First-principles data

## Co₃AgCu₂ in P3m1, trigonal
GGA-PBEsol results
E_f: 0.23 eV per atom

## Sc₂Cu₂In(100) slab in P4/mbm, tetragonal, film 3.6 angstroms in thickness
LDA results
density of electronic states g(E) within roughly 0.2 eV on either side of the Fermi level: 1.172 states/eV per atom

## YAu in Cmcm, orthorhombic
r2SCAN+SOC results
density of electronic states g(E) within roughly 0.2 eV on either side of the Fermi level: 0.658 states/eV per atom
average vF: 3.545 10⁵ m/s

## RbKAu2 in Amm2, (010) surface, 9.3 Å film
r²SCAN results
remark: doubtful: the cells may differ in a second way, such as a distortion that only some of them made, so their differences needn't come from the stated change
surface energy σ: 0.37 J/m²

## CoPt₃Ni₂Al₆ in C2/m, monoclinic
r²SCAN results
M_tot per cell: 3.097 μ_B
largest local spin magnetic moment μ_spin: 1.460 μ_B

## NbRu₃Ge₂ in P4/mmm, tetragonal, V_Ru⁰ (13-fold site), 24-atom host supercell
LDA results
density of electronic states g(E) within roughly 0.4 eV on either side of the Fermi level: 0.645 states/eV per atom

## Ti2Pt3Cu3 in R32, Pd substituting for Pt, 1 in 12
r2SCAN+SOC results
remark: doubtful: it includes the strain energy of another functional's geometry
substitution energy E_sub: 0.51 eV

## NiAg₂Zn₅ in I4/mmm, tetragonal
GGA-PBEsol results
atomic volume: 13.8 Å^3/atom